Computed values

r2SCAN with HSE06 band edges predicts that calcium replacing tin in inverse spinel Zn2SnO4 [No. 91] (dopant-favourable growth limit, (Δμ_Ca, Δμ_Sn) = (-5.77, -3.41) eV with respect to the elements) (remark: not checked against measurements) has a charge-state -1 formation energy (EF at the VB maximum) of 5.19 eV, a charge-state -2 formation energy (EF at the VB maximum) of 6.86 eV and a formation energy ΔEf with the Fermi level at the center of the bandgap of 3.55 eV.
RPBE//r2SCAN+rVV10 gives the etch step (*O)HfF3 + HF(g) + H2O(g) → *OH + HfF4(g) + H2O(g) (HF breaking the last Hf-O back bond, with H2O as the proton's relay; once the site has reacted with 2 HF; Hf in place of the reacting Si atom; the site also has a dative bond to *OH) on α-cristobalite SiO2(101) with 4.9 single silanols per nm² (1.63 nm² cell) (remark: r2SCAN+rVV10 missed its lab check on barriers; a barrierless path may exist; a higher saddle may lie on the way; the reference surface relaxed to a lower form; the saddle covers only a later part of the step; the saddle covers only part of the step) a reverse activation energy from an intermediate of 0.74 eV.
PBEsol on HSE06 geometries gives fluorine replacing oxygen adjacent to a gallium monovacancy in monoclinic Ga2O3 (charge +1, spin 3/2, on the Ga site with 4 O at a mean 1.84 Å and the O site with 3 Ga at a mean 1.91 Å, about Cs symmetry, nucleus: F with 2 Ga at 1.96 Å, part of the defect, 3.06 Å from the atom with the most spin) (remark: the ground state is unsure) a net spin within the atom's Voronoi cell of 0.003 electrons.
rev-vdW-DF2 gives Pt(MeCp)(CH2)(CH3)2 adsorbed on Si-terminated PtSi(011) (axes b < a < c) a q_ads (Bader) of -1.80 e, a work function change upon adsorption at one adsorbate per 1.58 nm² of -0.64 eV and a highest-frequency harmonic mode of the adsorbate of 3085 cm⁻¹.
RPBE+D4 gives interstitial N at the coincidence interface of Si-terminated CoSi2(111) with two sheets of graphene (interfacial area of 1.10 nm² per solute, 3:7 surface-cell matching, rotated 10.9°, strains of 0.1% and 0.1% applied to the graphene) (remark: the same calculation in r2SCAN missed its lab check; an idealized interface, with no sites tried inside the graphene) a Rice–Wang ΔW_sep per solute atom (solute on the graphene fracture surface, < 0 if embrittling) of 3.98 eV.
DFT-PBEsol gives a single Cu adatom on Sb-substituted W(110) (Sb in 1/4 of the top layer) (remark: the same calculation in r2SCAN+rVV10 missed its lab check on metal adatoms; the added element's arrangement is assumed) an energy change on adsorbing an isolated atom on the surface (negative if bound) of -3.437 eV.
DFT (r2SCAN) gives lithium replacing zinc adjacent to an oxygen monovacancy in indium gallium zinc oxide InGaZnO4 [No. 10] (cation-ordered structure, O site coordinated by 3 In + 1 Zn (mean distance 2.12 Å), total magnetic moment 1 μB for q = 0 and 0 μB for q = -1) (remark: one charge is never the lowest (negative U); one charge would lose its carrier to a band; such energies were too low in their lab check) a vertical optical ionization energy, electron to the conduction band, initial charge state -1 of 0.75 eV and a vertical transition energy for radiative hole capture, initial charge state -1 of 1.04 eV.
rev-vdW-DF2 gives Al(CH2CHCH2)(C2H5)2 on the Al/Co-terminated (110) surface of CoAl (remark: a bond is so stretched that an adsorbate may be little more than its pieces) a nearest-neighbour Al_ads–Co_surf distance of 2.39 Å, a shortest bond between an Al atom of the adsorbate and an Al atom of the surface of 2.94 Å, a nearest-neighbour C_ads–Co_surf distance of 2.06 Å, an aluminum–carbon bond length in the adsorbate of 2.02 Å and a length of the longest C-C bond within the adsorbed species of 1.53 Å.